| compound | symmetry | system | functional | remark | result |
|---|---|---|---|---|---|
| BiNbO₄ | I4₁/amd, tetragonal | - | PBEsol | - | directional harmonic mean hole mass ⟨1/mh*⟩⁻¹ 0.635 m_e; arithmetic mean of the Voigt and Reuss shear moduli 33.89 GPa; VRH Young's modulus 93.07 GPa; elastic constant C11 206.0 GPa; elastic constant C12 56.39 GPa; elastic constant C13 86.38 GPa |
| InGa5Te6 | Cm | - | r2SCAN+D3(BJ) | - | directional harmonic mean hole mass ⟨1/mh*⟩⁻¹ 0.428 m_e |
| W3S5Se | Cm | sheet, 1 layer | PBE | doubtful | directional harmonic mean hole mass ⟨1/mh*⟩⁻¹ 0.410 m_e |
| ordered NaTa₀.₅Nb₀.₅O₃ | P4/m, tetragonal | - | PBE | - | directional harmonic mean hole mass ⟨1/mh*⟩⁻¹ 1.667 m_e |
| GeAsSe | Pnna | - | r2SCAN+D3(BJ) | doubtful | directional harmonic mean hole mass ⟨1/mh*⟩⁻¹ 0.760 m_e |
| La₃ScO₆ | R3, rhombohedral | - | PW91 | - | directional harmonic mean hole mass ⟨1/mh*⟩⁻¹ 2.005 m_e |
| ordered Sn₀.₂₅Si₀.₇₅C | P-43m, cubic | - | r2SCAN | - | directional harmonic mean hole mass ⟨1/mh*⟩⁻¹ 0.599 m_e; highest Gamma-point phonon wavenumber of the calculated cell 806.7 cm^-1; mixing energy relative to SnC and SiC in the F-43m structure 103.9 meV atom⁻¹ |
| InAlSe₃ | R3c, rhombohedral | - | PW91 | doubtful: the gap is so narrow that the bands may be inverted | directional harmonic mean hole mass ⟨1/mh*⟩⁻¹ 0.524 m_e |
| YSc₂AlN₄ | C2/m, monoclinic | - | PBE | - | directional harmonic mean hole mass ⟨1/mh*⟩⁻¹ 0.406 m_e; arithmetic mean of the Voigt and Reuss shear moduli 124.1 GPa; VRH Young's modulus 304.2 GPa; Voigt-Reuss-Hill Poisson ratio ν_VRH 0.226; longitudinal wave speed cL in a polycrystal 8.681 km s⁻¹ |
| 2H-WSSe | P63mc | sheet, 3 layers | GLLB-SC | - | directional harmonic mean hole mass ⟨1/mh*⟩⁻¹ 1.047 m_e |
| ordered Mg₃As₁.₅P₀.₅ | R-3m, rhombohedral | - | PW91 | - | directional harmonic mean hole mass ⟨1/mh*⟩⁻¹ 0.492 m_e |
| SnPtS₂Se₂ | Pm, monoclinic | - | LDA | - | directional harmonic mean hole mass ⟨1/mh*⟩⁻¹ 0.441 m_e |